Calculated properties

* Ta at the Σ3 (111)[1-10] symmetric tilt grain boundary (coherent twin) in fcc Ir, substituting for Ir, 3.12 solute atoms per nm²: DFT (r2SCAN) closest Ta-Ir approach 2.71 Å, Bader charge on the tantalum solute 1.76 e, additional expansion perpendicular to the boundary plane vs. the clean boundary 0.04 Å